First-principles data

r²SCAN run on amorphous InGaZnO4 of low density (5.53 g/cm³), O atom (bonded to 1 Ga and 3 Zn at 1.91 to 2.19 Å), defect-free, quenched sample 5 (remark: such values missed their lab check; a learned potential made the glass) finished: oxygen-17 quadrupolar coupling C_Q = 4.24 MHz, η (EFG) = 0.28
LAK on r2SCAN geometries run on amorphous In-Zn-O with In:Zn = 5:1, O atom (bonded to 4 In at 2.08 to 2.34 Å), non-defective cell, melt-quench realization 2 (remark: such values missed their lab check; a learned potential made the glass) finished: oxygen-17 quadrupolar coupling C_Q = 2.34 MHz
r2SCAN with semicore states run on amorphous In-Ga-Zn oxide (In:Ga:Zn = 3:1:2), O atom (bonded to 1 In, 1 Ga and 2 Zn at 1.91 to 2.13 Å), defect-free, quenched sample 2 (remark: such values missed their lab check; a learned potential made the glass) finished: oxygen-17 quadrupolar coupling C_Q = -2.11 MHz
LAK on r2SCAN geometries run on amorphous In-Ga-Zn oxide (In:Ga:Zn = 4:2:3), O atom (bonded to 2 In and 1 Ga at 1.81 to 2.08 Å), defect-free, quenched sample 1 (remark: such values missed their lab check; a learned potential made the glass) finished: oxygen-17 quadrupolar coupling C_Q = 4.65 MHz
r²SCAN run on amorphous In-Ga-Zn oxide (In:Ga:Zn = 1:3:6), O atom (bonded to 4 Zn; 3.75 Å from the defect) at an O vacancy (charge +2; the missing O was bonded to 2 Ga and 2 Zn; nearest metals Zn at 2.4 Å, Ga at 2.4 Å, Zn at 2.5 Å, Ga at 3.0 Å and Zn at 3.1 Å) (remark: such values missed their lab check; a learned potential made the glass) finished: oxygen-17 quadrupolar coupling C_Q = 2.33 MHz, η (EFG) = 0.71
LAK on r2SCAN geometries run on amorphous Ga-Zn-O with Ga:Zn = 1:2, O atom (bonded to 2 Ga and 2 Zn at 1.87 to 2.21 Å), non-defective cell, melt-quench realization 2 (remark: such values missed their lab check; a learned potential made the glass) finished: oxygen-17 quadrupolar coupling C_Q = 1.42 MHz
LAK on r2SCAN geometries run on amorphous phase of In-Ga-Zn-O with 2:1:1 cation stoichiometry, O atom (neighbours Zn at 1.86 Å (which has 3 O), In at 2.19 Å (5 O), In at 2.28 Å (5 O), In at 2.47 Å (6 O); 3.86 Å from the defect) at an O vacancy (charge 0; the missing O was bonded to 3 In and 1 Ga; nearest metals In at 1.5 Å, In at 1.9 Å, Ga at 2.4 Å, In at 2.8 Å and Zn at 3.2 Å) (remark: such values missed their lab check; a learned potential made the glass; includes a lasting rearrangement of the glass) finished: oxygen-17 quadrupolar coupling C_Q = -1.83 MHz, η (EFG) = 0.76
LAK on r2SCAN geometries run on amorphous In-Ga-Zn oxide (In:Ga:Zn = 1:1:4), O atom (bonded to 1 In and 3 Zn; 3.27 Å from the defect) at an O vacancy (charge 0; the missing O was bonded to 4 Zn; nearest metals Zn at 1.5 Å, Zn at 1.8 Å, Zn at 1.9 Å, Zn at 3.2 Å and Zn at 3.3 Å) (remark: such values missed their lab check; a learned potential made the glass) finished: oxygen-17 quadrupolar coupling C_Q = -1.73 MHz
r2SCAN with semicore states run on amorphous In-Ga-Zn oxide (In:Ga:Zn = 2:2:1), O atom (bonded to 2 Ga and 1 Zn at 1.79 to 2.02 Å), defect-free, quenched sample 7 (remark: such values missed their lab check; a learned potential made the glass) finished: oxygen-17 quadrupolar coupling C_Q = 5.35 MHz
HSE06 on r2SCAN geometries run on amorphous In-Ga-Zn oxide (In:Ga:Zn = 1:3:2), O atom (bonded to 2 Ga and 2 Zn; to 2 Ga and 1 Zn without the defect; 2.68 Å from the defect) at interstitial H (charge -1; as a hydroxyl; nearest metals Ga at 2.4 Å, Ga at 2.5 Å, Zn at 2.6 Å, Zn at 2.7 Å and In at 2.8 Å) (remark: such values missed their lab check; a learned potential made the glass; metals trap two of the electrons, and in HSE06 such forms are almost never as stable as charge +1) finished: oxygen-17 quadrupolar coupling C_Q = -3.12 MHz
LAK on r2SCAN geometries run on amorphous In-Ga-O with In:Ga = 1:2, O atom (of a hydroxyl; neighbours In at 2.10 Å (which has 5 O), In at 2.15 Å (6 O); H at 0.979 Å; 0.98 Å from the defect) at interstitial H (charge -1; as a hydroxyl; nearest metals Ga at 2.5 Å, In at 2.6 Å, Ga at 2.7 Å, In at 2.7 Å and In at 3.5 Å) (remark: such values missed their lab check; a learned potential made the glass; metals trap two of the electrons, and in HSE06 such forms are almost never as stable as charge +1; includes a lasting rearrangement of the glass) finished: oxygen-17 quadrupolar coupling C_Q = 6.28 MHz, η (EFG) = 0.73
HSE06 on r2SCAN geometries run on amorphous In-Zn oxide (In:Zn = 1:2), O atom (bonded to 1 In and 3 Zn; 3.22 Å from the defect) at an O vacancy holding one H (charge +1; as H on metal; the missing O was bonded to 1 In and 2 Zn; nearest metals Zn at 1.9 Å, In at 2.0 Å, Zn at 2.0 Å, In at 3.2 Å and Zn at 3.3 Å) (remark: such values missed their lab check; a learned potential made the glass) finished: oxygen-17 quadrupolar coupling C_Q = -1.88 MHz